## O'3-NaNiO₂
r2SCAN+rVV10 results
E_coh: 4.38 eV per atom

## Mn1 O4 Pb2 (P4̄2₁c, tetragonal)
DFT-r2SCAN results
E_coh: 4.48 eV per atom

## AlB2-type NbB2 (P6/mmm)
DFT-r2SCAN results
E_coh: 7.00 eV per atom
observed: cohesive energy = 480.3 kcal/mol (derived from the formation enthalpy)

## rutile-type RuO₂
DFT-r2SCAN results
E_coh: 5.17 eV per atom
observed: cohesive energy = 5.02 eV per atom (heats of formation)

## SeO2 (P42/mbc), on the r2SCAN+rVV10 structure
diffusion Monte Carlo results
E_coh: 3.29 eV per atom

## Br3 Ga1 (P2₁/c, monoclinic), geometry optimized at the r²SCAN+rVV10 level
RPA results
E_coh: 2.51 eV per atom
observed: Br3 Ga1 (phase not stated): cohesive energy = 2.64 eV per atom (heats of formation)

## B2 PdAl (Pm-3m), on the r2SCAN structure
RPA results
E_coh: 4.29 eV per atom

## Al3 Pt2 (P3̄m1, trigonal)
DFT-r2SCAN results
E_coh: 5.51 eV per atom

## D024 HfPd₃ (P6₃/mmc, hexagonal)
DFT-r2SCAN results
E_coh: 5.55 eV per atom

## Ge1 In2 Li2 S6 (Cc, monoclinic)
r2SCAN+rVV10 results
E_coh: 3.75 eV per atom

## tetragonal WB
r2SCAN+rVV10 results
E_coh: 7.74 eV per atom
observed: cohesive energy = 7.73 eV per atom (tetragonal, atomization energy from thermochemical data at 298 K)

## Co2 Na7 O6 (C2/c, monoclinic)
DFT-r2SCAN results
E_coh: 3.71 eV per atom

## As1 I3 (R3̄, rhombohedral)
DFT-r2SCAN results
E_coh: 1.86 eV per atom
observed: cohesive energy = 1.76 eV per atom (heats of formation)

## macedonite (PbTiO₃)
DFT-r2SCAN results
E_coh: 5.73 eV per atom

## C2 Ca1 (I4/mmm, tetragonal), using the r²SCAN-relaxed structure
RPA results
E_coh: 5.48 eV per atom

## ordered chalcopyrite ZnSnP₂
r2SCAN+rVV10 results
E_coh: 3.33 eV per atom

## Ir1 Si3 (P6₃mc, hexagonal)
r2SCAN+rVV10 results
E_coh: 5.41 eV per atom

## rock-salt EuS (Fm-3m), on the r2SCAN+rVV10 structure
RPA results
E_coh: 4.77 eV per atom
observed: cohesive energy = 204.8 kcal/mol (298 K)

## tetragonal BaC₂ (I4/mmm, tetragonal)
r2SCAN+rVV10 results
E_coh: 5.96 eV per atom

## CoSn-type RhPb, using the r²SCAN-relaxed structure
RPA results
E_coh: 4.45 eV per atom

## S1 Se1 Zr1 (P3m1, trigonal)
DFT-r2SCAN results
E_coh: 5.41 eV per atom

## Pb2NbO2(SeO3)2Cl (P21)
DFT-r2SCAN results
E_coh: 4.51 eV per atom

## scheelite-type CaMoO4 (I41/a), on the r2SCAN structure
diffusion Monte Carlo results
E_coh: 5.65 eV per atom

## Cd1 Cs2 Ge3 S8 (P2₁2₁2₁, orthorhombic)
DFT-r2SCAN results
E_coh: 3.51 eV per atom